DFT results

C1 Hf1 Ru1 W1 (space group P-6m2) was studied in DFT-PBEsol, where its average DOS within approximately ±0.2 eV of the Fermi level equals 0.475 states/eV per atom, its Hill shear modulus equals 120.6 GPa, its E_VRH equals 314.2 GPa, its elastic constant C11 equals 434.9 GPa, its elastic constant C12 equals 170.5 GPa and its elastic constant C13 equals 167.7 GPa.